Calculated properties

Ge2SiO6 (C2)
functional: GGA-PBE
formation energy from the elements: -1.97 eV/atom

triclinic Li₂Fe₂P₃O₁₁ (P1)
functional: r²SCAN+U
D_calc: 3.33 g/cm3
energy above the lowest-energy combination of other phases: 55 meV atom⁻¹

CsCoFeO4 (C2)
functional: r²SCAN+U
highest magnetic moment on any atom: 3.54 μ_B
magnetization: 0.00 T
E(lowest non-FM order) − E(FM): -553.7 meV per magnetic atom

orthorhombic BaIBr (Pnma)
functional: r2SCAN meta-GGA
net spin moment: 0.00 μB per atom